Simulation summary

[r2SCAN meta-GGA] Sn2GeC3Si4 (space group No. 8) (remark: doubtful: the cell and its end members may not have kept one structure): enthalpy of mixing ΔH_mix from the Cm end members SnGe2Si2 and SnC2Si2 = -109.0 meV per atom